{"formula": "beta-Sn", "sg": "I41/amd", "case": "-0.8% uniaxial strain along [110]", "xc": "DFT (PBEsol)", "lowest optical phonon at the zone centre (negative if imaginary) [cm⁻¹]": 49.13}
{"formula": "KAgTe", "sg": "P4/nmm, No. 129", "xc": "DFT (PBE)", "volume [Å³/atom]": 31.5}
{"formula": "ScGaO3", "sg": "R32, No. 155", "xc": "SevenNet-l3i5 (machine-learned potential)", "shear modulus (Hill average) [GPa]": 74.48, "Young's modulus (Hill average) [GPa]": 196.5, "elastic constant C11 [GPa]": 310.1, "elastic constant C12 [GPa]": 148.3, "elastic constant C13 [GPa]": 116.6, "elastic constant C33 [GPa]": 262.0}
{"formula": "BiSbSeTe2", "sg": "R3m, No. 160", "xc": "PET-MAD-S 1.6+D3(BJ) (machine-learned potential)", "volume [Å³/atom]": 31.7}
{"formula": "InSbPAs", "sg": "Pmm2, No. 25", "xc": "DFT (PBEsol)", "formation energy [eV/atom]": 0.00}
{"formula": "β-LiAl", "case": "P = 4 GPa", "xc": "MS2", "density of states within about 0.2 eV of the Fermi level [states/eV per atom]": 0.089}
{"formula": "AlB2-type NbB2", "sg": "P6/mmm, No. 191", "expt.": "Debye temperature 617 K (calorimetric, low temperature, acoustic modes only convention, low-temperature heat capacity)", "xc": "PET-MAD-S 1.6 (machine-learned potential)", "elastic constant C44 [GPa]": 195.8, "Poisson's ratio (Hill average)": 0.180, "longitudinal speed of sound in a polycrystal [km/s]": 7.798, "transverse speed of sound in a polycrystal [km/s]": 4.873, "elastic Debye temperature [K]": 759.4}
{"formula": "Ruddlesden-Popper Sr2SnO4", "sg": "I4/mmm", "case": "-0.8% biaxial strain in the (110) plane", "xc": "DFT (r2SCAN)", "remark": "doubtful", "hole mass (harmonic mean over directions) [m_e]": 1.393}
{"formula": "Ge3SiO8", "sg": "P2/m", "case": "+2.4% biaxial strain in the (010) plane", "xc": "PBE+D3(BJ)", "hole mass (harmonic mean over directions) [m_e]": 1.401}
{"formula": "Sr2TiSnO6", "sg": "P4/mmm, No. 123", "case": "uniaxial strain ε = -0.5% along [100]", "xc": "DFT (PBEsol)", "lattice constant c [Å]": 3.998, "density [g/cm³]": 5.773, "mean distance to the nearest neighbour [Å]": 2.126, "shortest distance from Sr to its first shell of neighbours [Å]": 2.797, "longest distance from Sr to its first shell of neighbours [Å]": 2.818, "mean transverse strain [%]": 0.130}
{"formula": "Au2AlSn", "sg": "P-6m2, No. 187", "xc": "revPBE", "lowest optical phonon at the zone centre (negative if imaginary) [cm⁻¹]": 44.78}
{"formula": "CO2", "sg": "P3121", "xc": "DFT-LDA", "energy relative to the P6222 structure [meV/atom]": -177.6}